cubic CuHf<sub>2</sub>Mn in Fm-3m, #225 | r²SCAN | plasma frequency ω<sub>p</sub>: 4.31 eV | root-mean-square Fermi velocity: 4.31 ×10⁵ m/s | interconnect figure of merit ρλ: 11.5 ×10⁻¹⁶ Ω m²
orthorhombic Ag<sub>3</sub>BaGa in Fmm2, #42 | r²SCAN | Ga 4p orbital occupancy per atom: 2.9 | mean energy of the filled gallium 4p states measured from the Fermi level: -2.15 eV
LaGa2Al2 in I4/mmm | r²SCAN | zz component of the La electric-field-gradient tensor in its principal axis system: 4.29 ×10²¹ V/m² | EFG asymmetry parameter η at the La site: 0.00 | magnitude of e²qQ/h at the La site: 21.4 MHz | highest La NQR frequency: 4.58 MHz | zz component of the Ga electric-field-gradient tensor in its principal axis system: 3.14 ×10²¹ V/m² | EFG asymmetry parameter η at the Ga site: 0.00
monoclinic Au<sub>2</sub>Ba<sub>3</sub>Sr<sub>2</sub> in C2/m, #12 | r²SCAN (remark: metallic, and in good metals electrons carry most of the heat) | B/G: 1.70 | speed of sound (longitudinal): 2.35 km/s | transverse sound velocity: 1.35 km/s | average elastic wave velocity v<sub>m</sub>: 1.50 km/s | Debye temp.: 126 K | amorphous limit of the lattice thermal conductivity: 0.22 W/(m K)
hexagonal AlC<sub>2</sub>Ta<sub>3</sub> in P6<sub>3</sub>/mmc, #194 | r²SCAN (remark: metallic, and in good metals electrons carry most of the heat) | electron thermal conductivity k<sub>e</sub> at 300 K (WF law): 28 W/(m K) | B/G: 1.40 | speed of sound (longitudinal): 6.11 km/s | transverse sound velocity: 3.70 km/s | average elastic wave velocity v<sub>m</sub>: 4.09 km/s | Debye temp.: 515 K | amorphous limit of the lattice thermal conductivity: 1.3 W/(m K)
hexagonal AlB<sub>8</sub>Ta<sub>3</sub> in P6/mmm, #191 | r²SCAN | σ<sub>abs</sub>/V for a small spherical nanoparticle in water at λ = 400–700 nm: 15 μm²/μm³ | σ<sub>abs</sub>/V for a small spherical nanoparticle in water at λ = 700–1350 nm: 4.4 μm²/μm³
trigonal AsHSrZn in P3m1, #156 | r²SCAN | energy spacing of the two uppermost valence bands: 0.12 eV
monoclinic B<sub>4</sub>Ni<sub>5</sub>Sr<sub>2</sub> in C2/m, #12 | r²SCAN | real relative permittivity (n² − k²) at 633 nm: -3.8 | imaginary part of the relative permittivity at 633 nm: 17
monoclinic CaCuGa in C2/m, #12 | r²SCAN | real relative permittivity (n² − k²) at 633 nm: -5.1 | imaginary part of the relative permittivity at 633 nm: 19
monoclinic BiErK<sub>2</sub>Te<sub>4</sub> in P2/m, #10 | r²SCAN+rVV10 | hole effective mass along [010]: 0.38 m₀ | m<sub>h</sub> at 7° to [100]: 2.4 m₀ | hole effective mass at 7 degrees from the direction perpendicular to the ab plane: 5.3 m₀
WCr8 in I4/mmm | r²SCAN | formation energy from the elements: 0.07 eV/atom
monoclinic K<sub>3</sub>Mg<sub>2</sub>RbSn<sub>2</sub> in Pm, #6 | r²SCAN | shortest Mg–Sn distance: 2.78 Å | shortest K–Sn distance: 3.77 Å | closest K–K contact distance: 3.79 Å | shortest Rb–K distance: 3.80 Å
orthorhombic Br<sub>2</sub>Cr<sub>2</sub>SSe in Pmm2, #25 | r²SCAN+rVV10 | shortest Cr–S distance: 2.41 Å | shortest Cr–Se distance: 2.47 Å | shortest Cr–Br distance: 2.51 Å
BaAlH4I in C2/m | r²SCAN | Ba 5p orbital occupancy per atom: 6.0 | Ba 5p-band center vs. VBM (occupied states): -11.97 eV | Al 3p orbital occupancy per atom: 1.8 | Al 3p-band center vs. VBM (occupied states): -2.10 eV | H 1s orbital occupancy per atom: 1.3 | H 1s-band center vs. VBM (occupied states): -2.36 eV
monoclinic Al<sub>3</sub>Hf<sub>3</sub>Zn in C2/m, #12 | r²SCAN | mean atomic volume: 18.1 Å³/atom
monoclinic CLa<sub>2</sub>Ru<sub>2</sub>Zn<sub>2</sub> in C2/m, #12 | r²SCAN | average interband ε₂ between 800 and 2500 nm: 37